Simulation summary

- hexagonal InNi3 (10-10), slab thickness = 4.6 Å: HSE (remark: doubtful) electron work function 4.49 eV